Calculated properties

Within B2GP-PLYP-D3(BJ)//ωB97X-D3(BJ), e + Hf(SH)4 → SH + Hf(SH)3+ + 2e (dissociative ionization, gas phase) (remark: not checked against measurements) is found to have a thermochemical threshold at 0 K of 11.11 eV.
Within PBE0-D3(BJ)//ωB97X-D3(BJ), dissociative electron attachment to gas-phase Mo(C4H6)(CO)2 producing Mo(C4H6)(CO)⁻ and CO (ligand: butadiene) (remark: not checked against measurements; a ground state's spin is unsure) is found to have a thermochemical threshold at 0 K of 1.23 eV.
the gas-phase dissociative ionization e⁻ + Mo(tBu)Cl5 → Mo(tBu)Cl4 + Cl⁺ + 2 e⁻ was studied in B2GP-PLYP-D3(BJ)//ωB97X-D3(BJ) (remark: not checked against measurements; the neutral has a lower form), where its thermochemical threshold at 0 K equals 14.53 eV.
Within ωB97M-V//ωB97X-D3(BJ), the reaction TiF2(OH)(g) + e⁻ → TiF2⁺(g) + OH⁻(g) + e⁻ (remark: not checked against measurements) is found to have a thermochemical threshold at 0 K of 11.27 eV.
Cl⁻ production by DEA to gas-phase BHFCl with BHF as the neutral fragment was studied in CCSD(T)//ωB97X-D3(BJ) (remark: not checked against measurements), where its thermochemical threshold at 0 K equals 1.76 eV.
Within ωB97M-V//ωB97X-D3(BJ), the gas-phase dissociative ionization e⁻ + RhCp(CO) → Rh(CO)⁺ + Cp + 2 e⁻ (remark: not checked against measurements; unsure, as CCSD(T) disagrees; a ground state's spin is unsure) is found to have a thermochemical threshold at 0 K of 10.52 eV.
Within CCSD(T)//ωB97X-D3(BJ), the gas-phase dissociative ionization e⁻ + GeMe2Br → GeMe2 + Br⁺ + 2 e⁻ (remark: not checked against measurements; a structure keeps a stray imaginary mode) is found to have a thermochemical threshold at 0 K of 14.17 eV.
Within r2SCAN-D4//ωB97X-D3(BJ), the gas-phase dissociative electron attachment e⁻ + MoO2Cl(NMe2) → MoOCl(NMe2)⁻ + O (remark: not checked against measurements) is found to have a thermochemical threshold at 0 K of 5.65 eV.
Within r2SCAN-D4//ωB97X-D3(BJ), the gas-phase dissociative ionization e⁻ + AlMe2(CF3) → AlMe2 + CF3⁺ + 2 e⁻ (remark: not checked against measurements) is found to have a thermochemical threshold at 0 K of 12.38 eV.
Within r2SCAN-D4//ωB97X-D3(BJ), the gas-phase dissociative electron attachment e⁻ + Sb(SiMe3)3 → Sb(SiMe3)2 + SiMe3⁻ (remark: not checked against measurements) is found to have a thermochemical threshold at 0 K of 1.87 eV.
Within PBE0-D3(BJ)//ωB97X-D3(BJ), the gas-phase dissociative ionization e⁻ + iBu → C3H6⁺ + CH3 + 2 e⁻ (parent molecule: isobutyl radical) (remark: not checked against measurements) is found to have a thermochemical threshold at 0 K of 10.43 eV.
the gas-phase dissociative electron attachment e⁻ + Sn(O)Me → SnMe + O⁻ was studied in PBE0-D3(BJ)//ωB97X-D3(BJ) (remark: not checked against measurements), where its thermochemical threshold at 0 K equals 2.28 eV.
Within B2GP-PLYP-D3(BJ)//ωB97X-D3(BJ), Cl⁻ production by DEA to gas-phase IrCl3 with IrCl2 as the neutral fragment (remark: not checked against measurements) is found to have a thermochemical threshold at 0 K of -1.02 eV.
Within CCSD(T)//ωB97X-D3(BJ), Cl⁻ production by DEA to gas-phase CCl4 with CCl3 as the neutral fragment (remark: not checked against measurements) is found to have a thermochemical threshold at 0 K of -0.62 eV.
Within B2GP-PLYP-D3(BJ)//ωB97X-D3(BJ), the gas-phase dissociative ionization e⁻ + HfCp2(OMe) → HfCp(OMe) + Cp⁺ + 2 e⁻ (remark: not checked against measurements) is found to have a thermochemical threshold at 0 K of 12.72 eV.
Within ωB97M-V//ωB97X-D3(BJ), the gas-phase dissociative ionization e⁻ + AlF2(NH2) → AlF(NH2) + F⁺ + 2 e⁻ (remark: not checked against measurements) is found to have a thermochemical threshold at 0 K of 24.25 eV.
the reaction GeOCl2(g) + e⁻ → GeOCl⁻(g) + Cl(g) was studied in CCSD(T)//ωB97X-D3(BJ) (remark: not checked against measurements), where its thermochemical threshold at 0 K equals -0.19 eV.
Within r2SCAN-D4//ωB97X-D3(BJ), e + HfF4(OH2) → H2O + HfF4+ + 2e (dissociative ionization, gas phase) (remark: not checked against measurements) is found to have a thermochemical threshold at 0 K of 14.46 eV.
Within CCSD(T)//ωB97X-D3(BJ), dissociative attachment of an electron to an isolated Rh(NH2) molecule yielding NH2⁻ and atomic Rh (remark: not checked against measurements; a ground state's spin is unsure; an atom's spin-orbit lowering may be too small) is found to have a thermochemical threshold at 0 K of 1.82 eV.
electron attachment to an isolated IrH(PF3) molecule with dissociation into neutral IrH and the PF3⁻ anion was studied in CCSD(T)//ωB97X-D3(BJ) (remark: not checked against measurements; includes a large, rough spin-orbit shift), where its thermochemical threshold at 0 K equals 2.89 eV.
e + AcOH → CH3 + HOCO+ + 2e (dissociative ionization, gas phase) (parent molecule: acetic acid) was studied in ωB97M-V//ωB97X-D3(BJ), where its thermochemical threshold at 0 K equals 12.05 eV.
the gas-phase dissociative ionization e⁻ + i-C3F7OCH3 → CH3OCFCF3 + CF3⁺ + 2 e⁻ (parent molecule: heptafluoroisopropyl methyl ether) was studied in PBE0-D3(BJ)//ωB97X-D3(BJ), where its thermochemical threshold at 0 K equals 12.56 eV.
Within r2SCAN-D4//ωB97X-D3(BJ), Cl⁺ fragment ion production via e⁻ + MgCl(OH) → Mg(OH) + Cl⁺ + 2e⁻ in the gas phase (remark: not checked against measurements) is found to have a thermochemical threshold at 0 K of 17.76 eV.
the gas-phase dissociative ionization e⁻ + GaMe2(OSiH3) → GaMe2⁺ + SiH3O + 2 e⁻ was studied in r2SCAN-D4//ωB97X-D3(BJ) (remark: not checked against measurements), where its thermochemical threshold at 0 K equals 10.72 eV.
the gas-phase dissociative electron attachment e⁻ + SiH(NMe2)2 → SiH(NMe2) + NMe2⁻ was studied in r2SCAN-D4//ωB97X-D3(BJ) (remark: not checked against measurements), where its thermochemical threshold at 0 K equals 1.84 eV.
Within ωB97M-V//ωB97X-D3(BJ), O⁺ fragment ion production via e⁻ + CoOI → CoI + O⁺ + 2e⁻ in the gas phase (remark: not checked against measurements; unsure, as CCSD(T) disagrees) is found to have a thermochemical threshold at 0 K of 17.55 eV.
Within PBE0-D3(BJ)//ωB97X-D3(BJ), the gas-phase dissociative ionization e⁻ + SrCp2 → SrCp⁺ + Cp + 2 e⁻ (remark: not checked against measurements) is found to have a thermochemical threshold at 0 K of 8.57 eV.
the gas-phase dissociative electron attachment e⁻ + IrCp(py) → Ir(py) + Cp⁻ (py: pyridine) was studied in r2SCAN-D4//ωB97X-D3(BJ) (remark: not checked against measurements), where its thermochemical threshold at 0 K equals 3.17 eV.
Within r2SCAN-D4//ωB97X-D3(BJ), the gas-phase dissociative ionization e⁻ + Al(CH2tBu)Cl2 → AlCl2 + CH2tBu⁺ (rearranged) + 2 e⁻ (remark: not checked against measurements) is found to have a thermochemical threshold at 0 K of 9.61 eV.
Within CCSD(T)//ωB97X-D3(BJ), O⁻ production by DEA to gas-phase SbO(OH) with Sb(OH) as the neutral fragment (remark: not checked against measurements) is found to have a thermochemical threshold at 0 K of 3.48 eV.
Within ωB97M-V//ωB97X-D3(BJ), the gas-phase ion-pair formation e⁻ + Hf(vinyl)Cl3 → HfCl3⁺ + C2H3⁻ + e⁻ (remark: not checked against measurements) is found to have a thermochemical threshold at 0 K of 10.83 eV.
Within r2SCAN-D4//ωB97X-D3(BJ), the gas-phase dissociative ionization e⁻ + La(tBu)Cl2 → La(tBu)Cl + Cl⁺ + 2 e⁻ (remark: not checked against measurements) is found to have a thermochemical threshold at 0 K of 18.37 eV.